Computed values

Ni₂Si₃ in #164
functional: DFT (r2SCAN)
formation energy: -0.20 eV/atom

HfCr₇Zn₂₃GeN₃₂ in #8
functional: hybrid DFT (HSE06)
theoretical band gap: 2.08 eV

VPo₂ in #12
functional: r2SCAN+rVV10
density: 9.12 g/cm³
energy above competing phases: 72 meV/atom
cohesive energy: 3.46 eV/atom
states at Fermi level: 0.52 per eV per atom

MoO3 in P63/m
functional: r2SCAN+U+rVV10
bulk modulus: 45 GPa

LaAsS in #99
functional: r2SCAN+rVV10
density: 5.71 g/cm³
energy above competing phases: 28 meV/atom
cohesive energy: 5.36 eV/atom
states at Fermi level: 0.12 per eV per atom

ordered BeSn₀.₅Si₀.₅As₂ in #82
functional: DD-r2SCANH with spin-orbit coupling
theoretical band gap: 1.25 eV

CO₄SF₂ in #113
functional: r2SCAN+rVV10
magnetic moment: 0.00 μB/atom

Ru₃TcO in #164
functional: DFT (r2SCAN)
magnetic moment: 0.00 μB/atom

AlFeCaSrO₅ in #19
functional: DFT (r2SCAN)
largest atomic moment: 3.77 μB
magnetisation: 0.00 T
lead of parallel spins over the best other order: -221 meV per magnetic atom

Ta in P6/mmm
functional: DFT (r2SCAN)
density: 16.11 g/cm³
cohesive energy: 7.84 eV/atom
states at Fermi level: 0.841 per eV per atom
lab value: Ta (Im-3m): density 16.6 g/cm³ (bulk), cohesive energy 782 kJ/mol (atomisation enthalpy)

TiSb₂O₈H₂ in #12
functional: r2SCAN+rVV10
density: 5.29 g/cm³
energy above competing phases: 49 meV/atom
cohesive energy: 4.70 eV/atom

Pt₄Co₅ in #12
functional: DFT (r2SCAN)
bulk modulus: 223 GPa

BiScO₄H₂ in #8, scheme: MBD-FI, parts: layers
functional: HSE06+MBD-FI (on r2SCAN+D4's structures)
exfoliation energy in HSE06+MBD-FI: 55.9 meV/Å²

VNbO₂F₆ in #38
functional: hybrid DFT (HSE06)
theoretical band gap: 3.88 eV

In₂ZnSiP₄(0 0 1) in #82
functional: r2SCAN+rVV10
surface energy: 1.12 J/m2

Mo₃ZrTe₆I₂ in #63
functional: r2SCAN+rVV10
volume: 27.1 Å³/atom